First-principles data

When the reaction O-[C3H9Si]* + Hf(NEtMe)4 → O-Hf(NEtMe)3* + [C3H9Si]NEtMe (Hf(NEtMe)4 = tetrakis(ethylmethylamido)hafnium) at a full inhibitor layer of (dimethylamino)trimethylsilane (bound by SiMe3(NMe2) + H* → SiC3H9* + C2H7N; 2.8 per nm²), less one molecule per cell, on amorphous SiO2 with 4.1 OH per 100 Å² of surface (1.45 nm² cell) is calculated with HSE06-D3(BJ)//r2SCAN+rVV10 (remark: not checked against measurements; one patch of a glass that a learned potential made; the slab has a lower form), the transition-state energy (relative to the separated reactants) is 1.59 eV, the activation barrier (from the adsorbed state) is 2.51 eV and the reaction energy (from the separated reactants to the adsorbed products) is 0.01 eV.